1. triclinic Gd$_2$ZnS$_2$O$_{14}$Te$_2$ [P$\bar{1}$, #2]: r²SCAN and HSE06 high-frequency dielectric constant 3.19, ionic part of the relative permittivity 6.06, refractive index n 1.79, linear birefringence 0.099, R (below E$_g$) 0.079, electronic part of the polarisability (α$_{el}$) 29.4 Å³ per formula unit
2. cubic Pt$_2$Tl$_2$O$_7$ [Fd$\bar{3}$m, #227]: HSE high-frequency dielectric constant 7.27, refractive index n 2.70, linear birefringence 0.000, R (below E$_g$) 0.211, electronic part of the polarisability (α$_{el}$) 21.3 Å³ per formula unit
3. Ag2CuAlO4 [P2/m]: HSE high-frequency dielectric constant 7.51, refractive index n 2.74, linear birefringence 0.321, R (below E$_g$) 0.217, electronic part of the polarisability (α$_{el}$) 14.8 Å³ per formula unit
4. MgSiF6 [R-3]: HSE high-frequency dielectric constant 1.86, refractive index n 1.37, linear birefringence 0.001, R (below E$_g$) 0.024, electronic part of the polarisability (α$_{el}$) 4.80 Å³ per formula unit
5. CuGa5S8 [C2]: HSE high-frequency dielectric constant 5.69, refractive index n 2.38, linear birefringence 0.015, R (below E$_g$) 0.167, electronic part of the polarisability (α$_{el}$) 42.1 Å³ per formula unit
6. monoclinic BiHSe$_2$O$_6$ [Cc, #9]: r²SCAN and r²SCAN+rVV10 high-frequency dielectric constant 3.78, ionic part of the relative permittivity 10.1, refractive index n 1.95, linear birefringence 0.194, R (below E$_g$) 0.103, electronic part of the polarisability (α$_{el}$) 16.2 Å³ per formula unit
7. orthorhombic PbSrO$_3$: HSE high-frequency dielectric constant 5.13, refractive index n 2.27, linear birefringence 0.023, R (below E$_g$) 0.150, electronic part of the polarisability (α$_{el}$) 10.2 Å³ per formula unit
8. monoclinic CaN$_3$H$_{13}$B$_2$ [P2$_1$/c, #14]: HSE high-frequency dielectric constant 2.56, refractive index n 1.60, linear birefringence 0.017, R (below E$_g$) 0.053, electronic part of the polarisability (α$_{el}$) 12.7 Å³ per formula unit
9. tetragonal FeSr$_3$O$_4$F [I4/mcm, #140]: HSE high-frequency dielectric constant 3.45, refractive index n 1.86, linear birefringence 0.056, R (below E$_g$) 0.090, electronic part of the polarisability (α$_{el}$) 14.1 Å³ per formula unit
10. Sn4TeS3 [Pm]: r²SCAN and r²SCAN+rVV10 high-frequency dielectric constant 15.2, ionic part of the relative permittivity 17.5, refractive index n 3.90, linear birefringence 0.298, R (below E$_g$) 0.351, electronic part of the polarisability (α$_{el}$) 42.2 Å³ per formula unit
11. ErCrO4 [I4122]: r²SCAN+U and HSE06 high-frequency dielectric constant 4.11, ionic part of the relative permittivity 9.67, refractive index n 2.03, linear birefringence 0.221, R (below E$_g$) 0.115, electronic part of the polarisability (α$_{el}$) 9.34 Å³ per formula unit
12. cubic double perovskite TaHoBa$_2$O$_6$: r²SCAN (remark: has imaginary modes) high-frequency dielectric constant 4.27, refractive index n 2.07, linear birefringence 0.000, R (below E$_g$) 0.121, electronic part of the polarisability (α$_{el}$) 18.7 Å³ per formula unit, highest polar longitudinal optical phonon frequency 696 cm-1
13. orthorhombic Nb$_2$CaO$_4$ [Pbcm, #57]: HSE high-frequency dielectric constant 7.71, refractive index n 2.78, linear birefringence 1.182, R (below E$_g$) 0.221, electronic part of the polarisability (α$_{el}$) 14.5 Å³ per formula unit
14. tetragonal Cu$_2$La$_2$SrO$_6$ [I4/mmm, #139]: r²SCAN and HSE06 high-frequency dielectric constant 4.80, ionic part of the relative permittivity 34.5, refractive index n 2.19, linear birefringence 0.132, R (below E$_g$) 0.139, electronic part of the polarisability (α$_{el}$) 19.6 Å³ per formula unit
15. cubic Ni$_2$Y$_2$O$_7$ [Fd$\bar{3}$m, #227]: HSE high-frequency dielectric constant 8.77, refractive index n 2.96, linear birefringence 0.000, R (below E$_g$) 0.245, electronic part of the polarisability (α$_{el}$) 20.3 Å³ per formula unit
16. monoclinic CdCs$_2$I$_4$ [P2$_1$/m, #11]: HSE high-frequency dielectric constant 3.22, refractive index n 1.79, linear birefringence 0.020, R (below E$_g$) 0.081, electronic part of the polarisability (α$_{el}$) 33.7 Å³ per formula unit
17. KHo2CuSe4 [Cmcm]: HSE high-frequency dielectric constant 6.18, refractive index n 2.49, linear birefringence 0.160, R (below E$_g$) 0.182, electronic part of the polarisability (α$_{el}$) 30.0 Å³ per formula unit
18. trigonal RuAlBaO$_6$ [P312, #149]: r²SCAN and HSE06 high-frequency dielectric constant 4.52, ionic part of the relative permittivity 9.96, refractive index n 2.13, linear birefringence 0.232, R (below E$_g$) 0.130, electronic part of the polarisability (α$_{el}$) 16.2 Å³ per formula unit
19. SrSnN2 [I-42d]: HSE high-frequency dielectric constant 5.51, refractive index n 2.35, linear birefringence 0.069, R (below E$_g$) 0.162, electronic part of the polarisability (α$_{el}$) 9.75 Å³ per formula unit
20. Ba2SeS [R-3m]: r²SCAN and r²SCAN+rVV10 high-frequency dielectric constant 4.61, ionic part of the relative permittivity 7.67, refractive index n 2.15, linear birefringence 0.002, R (below E$_g$) 0.133, electronic part of the polarisability (α$_{el}$) 17.9 Å³ per formula unit
21. rhombohedral SnZnLa$_2$O$_6$ [R$\bar{3}$, #148]: HSE high-frequency dielectric constant 4.29, refractive index n 2.07, linear birefringence 0.079, R (below E$_g$) 0.122, electronic part of the polarisability (α$_{el}$) 16.3 Å³ per formula unit
22. ZrTeSe4 [P2/m]: r²SCAN and r²SCAN+rVV10 high-frequency dielectric constant 14.5, ionic part of the relative permittivity 45.5, refractive index n 3.81, linear birefringence 1.773, R (below E$_g$) 0.341, electronic part of the polarisability (α$_{el}$) 31.6 Å³ per formula unit
23. CaHI [P4/nmm]: HSE high-frequency dielectric constant 4.13, refractive index n 2.03, linear birefringence 0.043, R (below E$_g$) 0.116, electronic part of the polarisability (α$_{el}$) 8.56 Å³ per formula unit
24. monoclinic Al$_2$Cu$_2$Ba$_3$F$_{16}$ [P2$_1$, #4]: r²SCAN and HSE06 high-frequency dielectric constant 2.26, ionic part of the relative permittivity 6.77, refractive index n 1.50, linear birefringence 0.015, R (below E$_g$) 0.040, electronic part of the polarisability (α$_{el}$) 21.8 Å³ per formula unit